Task: estimate the r2SCAN+rVV10 result for EuO(NO3) [Aem2].
Answer: electron m* (∥ c) 10 m₀ and electron effective mass along [010] 12 m₀

Task: estimate the r2SCAN meta-GGA result for BiInF6 [R-3].
Answer: me* (∥ ab) 0.77 m₀ and electron m* (∥ c) 0.66 m₀

Q: What does r2SCAN+rVV10 give for KF·2H2O [Pmc2_1]?
A: The electron m* (∥ c) is 0.56 m₀, the electron effective mass along the a axis is 0.57 m₀ and the electron effective mass along [010] is 0.57 m₀.

Task: estimate the r2SCAN meta-GGA result for Fr2KGa9 [I-4m2].
Answer: me* (∥ ab) 0.14 m₀ and electron m* (∥ c) 0.56 m₀

Q: What does r2SCAN+rVV10 give for RhTe6Br3 [R-3c]?
A: The me* (∥ ab) is 0.80 m₀ and the electron m* (∥ c) is 0.31 m₀.

Task: estimate the r2SCAN+U result for Mn2HfWO8 [Cmmm].
Answer: electron effective mass along the a axis 0.51 m₀, electron m* (∥ c) 3.3 m₀ and electron effective mass along [010] 20 m₀

Q: What does r2SCAN meta-GGA give for ErSb2O4Cl [P4/mmm]?
A: The me* (∥ ab) is 0.27 m₀ and the electron m* (∥ c) is 0.36 m₀.

Q: What does r2SCAN+rVV10 give for Ba3Te2Se [Immm]?
A: The electron effective mass along [010] is 0.36 m₀, the electron effective mass along the a axis is 0.42 m₀ and the electron m* (∥ c) is 0.44 m₀.

Task: estimate the r2SCAN+rVV10 result for Cs3Pd2Cl7 [I4/mmm].
Answer: me* (∥ ab) 1.0 m₀ and electron m* (∥ c) 19 m₀

Task: estimate the r2SCAN+rVV10 result for Y6FeBr10 [P-1].
Answer: me* at 16° from b 0.96 m₀, electron eff. mass (22° off the (100) normal) 2.3 m₀ and electron effective mass at 2° from the normal to the ab plane 40 m₀

Q: What does r2SCAN+rVV10 give for Ag2Sc2NpSe6 [C2/m]?
A: The electron effective mass along [010] is 3.2 m₀, the electron eff. mass (3° off the (100) normal) is 6.1 m₀ and the effective electron mass at 3° to the c direction is 17 m₀.

Task: estimate the r2SCAN+rVV10 result for Zr3TeI7 [P3m1].
Answer: me* (∥ ab) 4.5 m₀ and electron m* (∥ c) 3.5 m₀

Q: What does r2SCAN+rVV10 give for ZnInGaTe4 [I-4]?
A: The me* (∥ ab) is 0.30 m₀ and the electron m* (∥ c) is 0.50 m₀.

Task: estimate the r2SCAN+U result for V4O3F9 [P1].
Answer: me* at 14° from b 13 m₀ and electron effective mass at 19° from [10−1] 17 m₀

Task: estimate the r2SCAN meta-GGA result for Mg2Pt3O8 [C2/m].
Answer: electron effective mass at 24° from [101] 0.84 m₀, electron effective mass along [010] 1.7 m₀ and electron effective mass at 8° from [10−1] 1.8 m₀

Q: What does r2SCAN meta-GGA give for RbIrF6 [P-1]?
A: The electron effective mass along the a axis is 27 m₀.